Calculated properties

rhombohedral Ca₄NiO₆ in R-3c, #167, at T = 300 K; r2SCAN+U; lattice thermal conductivity (κ_l) along [100]: 4.8 W/mK; lattice contribution to the b-axis thermal conductivity: 4.8 W/mK; lattice thermal conductivity along the c axis: 6.2 W/mK
L12 TiAl₃ in Pm-3m, #221, at T = 600 K; r²SCAN (remark: metallic, and in good metals electrons carry most of the heat; by r2SCAN, their part is 68 W/(m K) at 300 K; the lattice part leaves out scattering by electrons, so may be too high); κ_ph: 13 W/mK; isotope-pure lattice thermal conductivity (LTC): 13 W/mK; phonon thermal conductivity for a grain size of 100 nm: 11 W/mK; thermal diffusivity α (lattice only): 4.9 mm²/s; constant-volume heat capacity: 2.59 MJ/(m³ K); mode-heat-capacity-weighted average anharmonic linewidth as a percentage of frequency: 0.92
orthorhombic SrFe₃(PO₄)₃ in Imma, #74, at T = 600 K; r2SCAN+U; κ_ph: 2.0 W/mK; isotope-pure lattice thermal conductivity (LTC): 2.0 W/mK; phonon thermal conductivity for a grain size of 100 nm: 1.7 W/mK; thermal diffusivity α (lattice only): 0.67 mm²/s; constant-volume heat capacity: 2.99 MJ/(m³ K); mode-heat-capacity-weighted average anharmonic linewidth as a percentage of frequency: 3.8
tetragonal Cs₂Ag₂TiS₄ in P4₂/mcm, #132, at T = 300 K; r2SCAN+rVV10; κ_ph: 0.96 W/mK; isotope-pure lattice thermal conductivity (LTC): 0.96 W/mK; phonon thermal conductivity for a grain size of 100 nm: 0.75 W/mK; thermal diffusivity α (lattice only): 0.68 mm²/s; constant-volume heat capacity: 1.41 MJ/(m³ K); mode-heat-capacity-weighted average anharmonic linewidth as a percentage of frequency: 3.9
rhombohedral Li₄Ta₃NbO₁₂ in R3, #146, at T = 600 K; r²SCAN; κ_ph: 2.6 W/mK; isotope-pure lattice thermal conductivity (LTC): 2.6 W/mK; phonon thermal conductivity for a grain size of 100 nm: 2.3 W/mK; thermal diffusivity α (lattice only): 0.70 mm²/s; constant-volume heat capacity: 3.63 MJ/(m³ K); mode-heat-capacity-weighted average anharmonic linewidth as a percentage of frequency: 7.3
trigonal Ba₃MgRu₂O₉ in P-3m1, #164, at T = 300 K; r²SCAN; κ_ph: 6.6 W/mK; isotope-pure lattice thermal conductivity (LTC): 6.7 W/mK; phonon thermal conductivity for a grain size of 100 nm: 4.2 W/mK; thermal diffusivity α (lattice only): 2.6 mm²/s; constant-volume heat capacity: 2.56 MJ/(m³ K); mode-heat-capacity-weighted average anharmonic linewidth as a percentage of frequency: 1.7
tetragonal AgCuIn₂Te₄ in I-4, #82, at T = 300 K; r2SCAN+rVV10; lattice thermal conductivity (κ_l) along [100]: 3.1 W/mK; lattice contribution to the b-axis thermal conductivity: 3.1 W/mK; lattice thermal conductivity along the c axis: 2.9 W/mK
hexagonal diamond Si in P63/mmc, at 600 K; r²SCAN; lattice thermal conductivity (κ_l) along [100]: 55 W/mK; lattice contribution to the b-axis thermal conductivity: 55 W/mK; lattice thermal conductivity along the c axis: 47 W/mK
trigonal Cu₂ScAlO₄ in P-3m1, #164, at T = 600 K; r²SCAN; κ_ph: 8.0 W/mK; isotope-pure lattice thermal conductivity (LTC): 8.1 W/mK; phonon thermal conductivity for a grain size of 100 nm: 6.0 W/mK; thermal diffusivity α (lattice only): 2.4 mm²/s; constant-volume heat capacity: 3.38 MJ/(m³ K); mode-heat-capacity-weighted average anharmonic linewidth as a percentage of frequency: 5.2
hexagonal La₂OSeF₂ in P6₃/m, #176, at T = 600 K; r²SCAN; κ_ph: 1.6 W/mK; isotope-pure lattice thermal conductivity (LTC): 1.6 W/mK; phonon thermal conductivity for a grain size of 100 nm: 1.4 W/mK; thermal diffusivity α (lattice only): 0.76 mm²/s; constant-volume heat capacity: 2.12 MJ/(m³ K); mode-heat-capacity-weighted average anharmonic linewidth as a percentage of frequency: 4.5
LaHICl in P63mc, at 300 K; r2SCAN+rVV10; κ_ph: 5.6 W/mK; isotope-pure lattice thermal conductivity (LTC): 5.7 W/mK; phonon thermal conductivity for a grain size of 100 nm: 3.7 W/mK; thermal diffusivity α (lattice only): 4.5 mm²/s; constant-volume heat capacity: 1.25 MJ/(m³ K); mode-heat-capacity-weighted average anharmonic linewidth as a percentage of frequency: 1.1
monoclinic Y₂Si₄CN₆ in P2₁/c, #14, at T = 600 K; r²SCAN; lattice thermal conductivity (κ_l) along [100]: 2.3 W/mK; lattice contribution to the b-axis thermal conductivity: 1.8 W/mK; lattice thermal conductivity along the c axis: 2.3 W/mK